Computed values

## NH2/NH-bearing β-Si3N4(0001) (6.0 and 6.0 per nm² respectively) after 4.0 exchanges per nm² of NH2 for Cl, one impact of a neutral 25 eV Ar atom, normal incidence, aimed 0.1 Å from the highest Si atom, on a line passing 0.53 Å from H 0.8 Å above the top and 0.93 Å from N at the top, slab at 0 K, depth measured below the host's highest atom, negative above it
r²SCAN molecular dynamics results
remark: the total energy wasn't well conserved; one trajectory, not a mean
Ek(projectile) at t = 35 fs: 9.08 eV
Ek(projectile) at t = 46.2 fs: 3.48 eV
Ek(projectile) at t = 92.8 fs: 2.81 eV
Ek(projectile) at t = 107.6 fs: 4.14 eV
Ek(projectile) at t = 120.8 fs: 4.61 eV
Ek(projectile) at t = 146.6 fs: 4.75 eV